First-principles data

compound  space group  functional  direct-transition absorption onset at α = 1 × 10⁴ cm⁻¹ [eV]  calculated absorption onset relative to the band gap [eV]  direct-transition absorption onset at α = 10 × 10⁴ cm⁻¹ [eV]  optical absorption coefficient for vertical transitions at a wavelength of 589 nm [per μm]  theoretical maximum power conversion efficiency of a 0.5 μm thick solar cell from direct absorption [%]
orthorhombic NaAgMoO$_4$  Pnma, no. 62  r2SCAN shifted to the HSE06 gap  4.49  0.57  4.63  0.00  0.0